Computed values

Crystal, Symmetry, Case, lab value, Functional, Remark, WF [eV]
HfMoN2, P-6m2, "(11-20) surface, 5.4 Å film", -, PBEsol, doubtful, 3.50
RuNiAl2, P4/mmm, "(110) surface, 4.2 Å film", -, vdW-DF-cx, -, 4.69
TaSi2C3, "P3m1, No. 156", "(11-20) facet, d_slab = 9.5 Å", -, LDA, -, 4.29
hexagonal WSi2, P6222, "(11-20) surface, 9.9 Å film", WSi2 (I4/mmm): work function = 4.7 eV (300 K), LDA, -, 4.79